Formula	System	Functional	Remark	Result
atomic N on O-precovered Rh(111) (9.9 O/nm²)	A = 1.01 nm²	r²SCAN+rVV10//rev-vdW-DF2	the same calculation in rev-vdW-DF2 missed its lab check on clean surfaces; the layer rearranges into a higher form than its reference, and a lower one may exist; the search may have missed a lower arrangement of the layer; the slab's lower magnetic state isn't used	formation energy relative to NH3(g) and H2(g) 2.02 eV; ΔΔE_ads vs. clean surface (positive = weaker binding) 1.67 eV
F_O in amorphous Ga-Zn oxide (Ga:Zn = 5:1)	O site, pre-defect bonds to Ga of 1.83/1.86/1.93 Å, EF = EC, vs. ½F2 and ½O2	DD-PBE0	a learned potential made the glass; not checked against measurements; one site in one model; the ion has left its site, so it's more like an interstitial near a neutral vacancy	energy of formation for charge state -1 0.45 eV
Al(Me-amd)Cl adsorbed on Al-terminated θ-CuAl2(001)	Me-amd: N,N'-dimethylacetamidinate	optB88-vdW//rev-vdW-DF2	the same calculation in rev-vdW-DF2 missed its lab check	formation energy referenced to solid Al and gas-phase CH4, NH3, HCl and H2 0.24 eV
CH2 adsorbed on Co/Si-terminated CoSi(100) precovered with 15.4 Si per nm²	1.17 nm² cell	optB88-vdW//rev-vdW-DF2	the same calculation in rev-vdW-DF2 missed its lab check on clean surfaces	formation energy relative to CH4(g) and H2(g) 0.10 eV; ΔΔE_ads vs. clean surface (positive = weaker binding) -0.73 eV